DFT results

According to r2SCAN-D4//ωB97X-D3(BJ), CF3O⁻ formation through loss of neutral CH3 in DEA to gaseous CF3OCH3 (parent molecule: methyl trifluoromethyl ether) (remark: not checked against measurements) has a thermochemical reaction threshold ΔE(0 K) of -0.60 eV. At the r2SCAN-D4//ωB97X-D3(BJ) level, the gas-phase ion-pair formation e⁻ + tBuOH → OtBu⁺ (rearranged) + H⁻ + e⁻ (parent molecule: tert-butanol) (remark: not checked against measurements) shows a thermochemical reaction threshold ΔE(0 K) of 9.50 eV.